Calculated properties

gas-phase dissociation P(SiMe3)Cl2 → PCl2 + SiMe3 / CCSD(T)//ωB97X-D3(BJ) (remark: not checked against measurements) / bond dissociation energy D_0: 2.93 eV
monoclinic ZrO2 in P21/c, Au on Zr's site, charge +2, spin 1/2, about C1 symmetry / r²SCAN on HSE06 geometries / total spin-up minus spin-down population of the Au atoms: 0.00 electrons / total spin-up minus spin-down population of the O atoms: 1.04 electrons / total spin-up minus spin-down population of the Zr atoms: -0.04 electrons
interstitial H near the interface of pseudomorphic Si on Si0.75Ge0.25(001), 4.1-Å depth in Si₀.₇₅Ge₀.₂₅ relative to interface 1, 2 Si first neighbours at q = +1 versus 1 at q = -1 / HSE06 (remark: one site in one model; this method missed its lab check) / effective correlation energy U_eff at charge state 0: -0.38 eV
beta-silicon nitride, silicon-on-nitrogen antisite defect paired with a hafnium-for-silicon substitution, charge-state-specific ground-state geometry / r2SCAN (remark: the supercell may bias an open shell's anisotropy; not checked against measurements) / ∂E^f/∂ε_biax, (001) plane, tensile ε > 0, q = -2, EF = VBM: -397 meV/% / lowest slope of formation energy vs. tensile strain among defect orientations, uniaxial stress along [100], charge -2, Fermi level at the valence band maximum: -197 meV/% / maximum strain derivative of the defect formation energy over orientations, uniaxial tension along [100], charge state -2, Fermi level at the VBM: 25 meV/%
amorphous In-Zn oxide (In:Zn = 1:1), O atom (bonded to 3 In and 1 Zn; 3.94 Å from the defect) at interstitial H (charge -1; as H on metal; nearest metals Zn at 1.7 Å, Zn at 1.8 Å, Zn at 2.8 Å, Zn at 3.1 Å and In at 3.5 Å) / LAK on r²SCAN geometries (remark: such values missed their lab check; a learned potential made the glass; usually not the lowest form at this charge) / ¹⁷O QCC (C_Q): 2.33 MHz
a Si dangling bond (backed by two C and one N) near the interface of nitrided SiO2 on 4H-SiC(11-20), 0.6 Å into the 4H-SiC from interface 1, total charge 0, reaction: Si-H + NH3 → Si-NH2 + H2 / r2SCAN (remark: one path at one site in one model; the bonds that change differ from those named; only H's modes are counted, with one too many at the saddle; not checked against measurements) / ZPE(TS) − ZPE(initial state), H isotope: -0.004 eV / zero-point energy correction to the forward activation energy, with deuterium: -0.003 eV / zero-point correction to the reverse barrier with hydrogen: 0.175 eV / zero-point energy correction to the reverse barrier for deuterium: 0.124 eV
O dangling bond (backed by one Si) with F in place of the O near the interface of SiO2 on Si(001) (model 2), 3.8 Å from interface 2 on the amorphous SiO₂ side / HSE06 (remark: one site in one model; its depth differs with its charge; not checked against measurements) / passivation reaction energy (negative if exothermic) exchanging atoms with F₂ molecules and O₂ molecules at a Fermi level at mid-gap of Si: -2.90 eV
orthorhombic dicobalt silicide in Pnma, #62, randomly placed interstitial O atoms, 6.2 per 100 host sites, ferromagnetic initial configuration, static lattice, directionally averaged, two-current model / r²SCAN + Kubo-Greenwood on PBEsol geometries (remark: not checked against measurements; spin mixing could raise it; the host has few or slow carriers, so it may be off severalfold; any ferromagnetism of this host is weak, and may not be real; this functional tends to overestimate metals' moments) / residual (zero-temperature) resistivity: 185 μΩ cm / residual resistivity per unit defect concentration: 30 μΩ cm per % of sites
pristine Co(0001), S atom (bonded to 3 O and C) of intact adsorbed MeSO3H, at a coverage of 1.19/nm² / RPBE ΔSCF on r²SCAN+rVV10 geometries (remark: not checked against measurements; at best metastable, as a reacted form is lower) / core-level S 2p3/2 binding-energy shift (relative to S bonded to 3 O and C in gaseous MeSO3H, after adding the adsorbate-free surface's work function): -1.46 eV
short-circuited TiN(111)/Al₀.₆₇Sc₀.₃₃N(0001)/TiN(111) capacitor with a wurtzite film and Ti-terminated electrodes, 8 cation planes thick, ordered alloy with zigzag chains of the rarer cation, rock-salt TiN strained to fit the film, single domain, with Mg in place of all the outermost cations at its top interface, polarized away from the top interface, planes counted from the interface that the polarization points away from / r²SCAN+rVV10 (remark: not checked against measurements; the electrode is strained by up to 5.6%) / layer-projected DOS at the Fermi energy, cation layer 7: 0.0075 per eV per cation / layer-projected DOS at the Fermi energy, cation layer 8: 0.029 per eV per cation
wet-etch step in which H₃PO₄ in water breaks the Ta-O bond of the Ta₂O₅ cluster model TaO(OH)₂-OTaO(OH)₂, 4 additional explicit water molecules, 1 M etchant, pathway in which the metal first binds the incoming group / r²SCAN-D4/SMD//B3LYP-D4 (remark: this method missed its lab check; the metal has fewer neighbors than in many solids, so may react far more easily than its film; the metal may hold too few waters; ωB97M-V's barriers on metals are below measured ones; forms with a further bridge, which can be much lower, were left out) / ΔG‡(25 °C, largest rise from reactants or any earlier minimum): 61.9 kJ mol⁻¹ / log₁₀(k_TST/s⁻¹) per bond (25 °C, [etchant] = 1 M): 1.9
single germanium vacancy near the boundary between SiO₂ and (110) Si₀.₇₅Ge₀.₂₅ pseudomorphically strained to silicon, 2.8 Å into the Si0.75Ge0.25 from interface 1, at a site bonded to 4 Si, Fermi level at the VBM of Si0.75Ge0.25, against Ge / r2SCAN (remark: one site in one model; includes a wider rearrangement of the stack; not converged with the cell's size; not checked against measurements) / E_f (q = 0): 3.83 eV
γ-InSe in space group R3m with Br on 3.12% of its Se sites, N(Br) = 5.3×10²⁰ cm⁻³, layered bulk, periodic neutral impurities, site with 3 In neighbors in the layer's upper half (z), cell held at the host r2SCAN+rVV10 lattice, point group 3m at the dopant, SOC neglected / r²SCAN on r²SCAN+rVV10 geometries (remark: the same calculation in HSE06 missed its lab check; another form is close in energy, and other methods may prefer it) / ΔEBM (pristine host, rigid-band model, equal electron density): 0.881 eV / optical effective mass for the same electron doping modeled by a rigid Fermi-level shift in the undoped host: 0.345 mₑ / bare plasma energy for the same number of electrons in the rigid bands of the undoped host: 1.46 eV
α-germanium, substitutional indium paired with substitutional indium, spin magnetic moments of 0 and 1 μB in charge states 0 and -1, respectively / DD-r²SCAN (remark: the pair isn't bound at some charges; from an extrapolated curve; such barriers missed their lab check, and real ones can be far lower) / classical electron capture barrier at charge 0 from the configuration coordinate diagram: 0.18 eV
cubic yttria in Ia3̄, #206, nitrogen-for-oxygen substitution paired with a germanium-for-yttrium substitution, charge-state-specific ground-state geometry / HSE06 (remark: not checked against measurements) / V_rel (q = +1, EF = VBM): -8.0 Å^3 / defect relaxation volume in charge state +1 at EF = E_CBM: -3.4 Å^3
amorphous Ga-Zn oxide (Ga:Zn = 1:5), Zn atom (bonded to 5 O; 3.84 Å from the defect) at an O vacancy (charge +2; the missing O was bonded to 1 Ga and 3 Zn; nearest metals Zn at 1.8 Å, Zn at 2.1 Å, Zn at 2.3 Å, Ga at 2.5 Å and Zn at 3.2 Å) / r2SCAN (remark: such values missed their lab check; a learned potential made the glass) / zinc-67 quadrupolar coupling C_Q: 12.0 MHz / EFG asymmetry parameter η: 0.74